## pristine Co(0001), C atom (in CH3In; bonded to 3 H and In) of reacted InMe3 (split into CH3In (on Co) and 2 × CH3 (on Co)), coverage 1.19 per nm²
RPBE ΔSCF on r2SCAN+rVV10 geometries results
remark: its lab check passed, but had no case like this; other products may be lower; the hole is probably overscreened in this small cell; a charge-transfer final state, so the main line may lie higher
binding energy Eb of the carbon 1s level with respect to the Fermi energy after calibration to one experimental line: 284.01 eV

## defect complex of an oxygen vacancy and an added hydrogen atom near the a-Al2O3/a-InGaZn4O7 heterointerface, 0.7 Å into the amorphous Al2O3 from interface 1
HSE06 results
remark: one site in one model; includes a wider rearrangement of the stack; a lower structure may be missing; the passivant doesn't stay bonded at the defect; its depth differs with its charge; not checked against measurements
binding energy of H relative to a free H atom (positive if bound), charge state +2 before and after binding: 0.90 eV
binding energy with respect to atomic H (positive = exothermic binding) at EF = EV of amorphous InGaZn4O7: 5.56 eV
E_bind of H (isolated-atom reference, positive = stable against loss of the atom), EF at mid-gap of amorphous InGaZn4O7: 4.33 eV
energy released on binding a free H atom, with the Fermi level at the conduction-band minimum of amorphous InGaZn4O7: 3.09 eV

## elementary step CH3CCH2* → CH2CCH2* + H* on the N-terminated (10-11) surface of ε-phase TaN
rev-vdW-DF2 results
C-H bond length in the transition state (breaking bond): 1.61 Å
magnitude of the imaginary frequency at the transition state in the rigid-slab approximation: 941 1/cm
net charge on the adsorbate at the saddle point (Bader partitioning): -1.38 e
change in forward activation energy on including zero-point energy: -0.13 eV

## gaseous Sn(nBu)Cl3⁻, doublet, anion of: butyltrichlorotin
ωB97X-D3(BJ) results
Sn Hirshfeld charge: 0.33 e
Hirshfeld charge on the butyl ligand: -0.21 e
lowest net atomic charge on Cl from Hirshfeld population analysis: -0.40 e
maximum Hirshfeld partial charge among the Cl atoms: -0.33 e
Hirshfeld spin population on the Sn atom: 0.49
Hirshfeld spin population on the butyl ligand: 0.10

## amorphous In-Zn oxide (In:Zn = 1:5), Zn atom (bonded to 4 O at 1.93 to 2.05 Å) (the 3rd highest in coupling of 3 such), defect-free, quenched sample 2
LAK on r2SCAN geometries results
remark: such values missed their lab check; a learned potential made the glass
⁶⁷Zn NMR quadrupolar coupling parameter C_Q: -17.5 MHz

## clean monoclinic ZrO2(-111), ordered monolayer of the phosphonic acid C6H7O3P (R-PO(OH)2 → RPO3H* + H*, R = phenyl, H* on a surface anion), 2.25 molecules per nm², 1 per cell
rev-vdW-DF2 results
remark: this kind of calculation missed its lab check; such changes were mostly too negative; protons moved, so the layer isn't quite the equation's product
coating-induced work function change Δφ from the vacuum level shift under flat-band conditions: -1.23 eV

## the reactant complex of the gas-phase silylation InCl3 + SiHCl3 → In(SiCl3)Cl2 + HCl, singlet
r2SCAN-D4//ωB97X-D3(BJ) results
remark: not checked against measurements
enthalpy change from the free reactants at 298 K: -30.2 kJ mol⁻¹

## amorphous Si3N4 with 4.3 NH2 and 4.3 NH per nm², reaction triazole → C2H2N3* + H* (by N-H scission, opening one of the surface's Si-N bonds; triazole = 1,2,4-triazole), 1.16 nm² cell
ωB97M-V//r2SCAN+rVV10 results
remark: not checked against measurements; its edge-sharing tetrahedra may be unusually reactive; one patch of a glass that a learned potential made; the slab has a lower form
reaction energy from the separated reactants to the adsorbed products: -0.96 eV

## mono-H-terminated Si(111), one H per top-layer Si, etch step (*Si)3SiH + MeOH(g) → (*Si)3Si(OCH3) + H2(g) (MeOH replacing H), 1.15 nm² cell
transition-state theory on RPBE//r2SCAN+rVV10 results
remark: r2SCAN+rVV10 missed its lab check on barriers
log10(rate/s⁻¹) per free site, from the gas at 1 Torr and 25 °C: -28.5
log10(rate/s⁻¹) per free site, from the gas at 1 Torr and 250 °C: -15.7
log10(rate/s⁻¹) per free site, from the gas at 1 Torr and 600 °C: -8.6

## Cu native-oxide surrogate, Cu2O(100) with 5.6 bridging OH per square nanometer, reaction MoOCl4 → MoOCl3* + Cl*, 1.43 nm² cell, gas at 10 Pa
transition-state theory on r2SCAN+rVV10 results
remark: this method missed its lab check on sticking probabilities; a spin crossing wasn't calculated; an electron probably moves on adsorption
log10 of the prefactor of the reaction from the adsorbed state in s⁻¹ at 250 °C: 12.5
base-10 logarithm of the unimolecular rate constant from the adsorbed state in s⁻¹ at 250 °C: 7.2

## one Mo atom on free-standing monolayer 1H-MoS2 with two S vacancies, one in each face and as close as they can be, at 4% biaxial tension, where it lands, in a periodic sheet of 79 atoms
r2SCAN+rVV10 results
HOMO energy relative to the vacuum level on the atom's side: -5.53 eV
lowest unoccupied eigenvalue aligned to the electrostatic vacuum potential on the atom's side: -5.06 eV

## Al-terminated L10 TiAl(001) with a flat, clean surface, primitive surface cell
LAK + Boltzmann transport results
remark: the same calculation in r2SCAN missed its lab check on pure metals
non-specularity 1 − p of electron scattering (0 if specular): 0.020
slope of film resistivity versus inverse thickness per surface, thick-film limit: 0.26 μΩ cm nm
non-specularity 1 − p of electron scattering, unrelaxed geometry (0 if specular): 0.020
excess resistivity × film thickness per surface, thick-film limit, assuming completely diffuse surface scattering: 12.91 μΩ cm nm

## the gas-phase dissociative ionization e⁻ + CrS2 → CrS + S⁺ + 2 e⁻
PBE0-D3(BJ)//ωB97X-D3(BJ) results
remark: not checked against measurements
0 K thermochemical limit for the reaction: 13.61 eV

## interstitial H at the metastable form of the coincidence interface of C54 TiSi2(001) with N-terminated TiN(111), one solute atom per 1.38 nm², matched at 7:19 surface cells, rotated by 4.2°, TiN strained by -3.1% and -3.6%, with a the shortest axis and c the longest
PBEsol results
remark: the same calculation in r2SCAN missed its lab check; an idealized interface, with no sites tried inside the TiN; the clean interface may be only metastable; the fracture surfaces are metastable; the conductor would break within itself first
change in ideal work of separation per segregant atom, Rice-Wang thermodynamic model, segregant on the TiSi2 fracture surface (negative if embrittling): -0.83 eV

## Hf2Si [I4/mcm], jump of one host Hf atom into a neighboring Hf vacancy, 2.91 Å jump with fractional vector -0.31, 0.31, 0
RPBE + a wind-force scattering model results
remark: the same calculation in r2SCAN missed its lab check; its sign is often wrong in transition metals
electron-wind coefficient K = Z*_wind ρ for current along the jump (negative for a push along the electron flow): 344 μΩ cm

## gas-phase reaction BCl2(OtBu) → BCl2(OH) + Me2C=CH2
CCSD(T)//PBE0-D3(BJ) results
remark: not checked against measurements
heat of reaction at 298 K (ΔH, negative if exothermic): 59.1 kJ mol⁻¹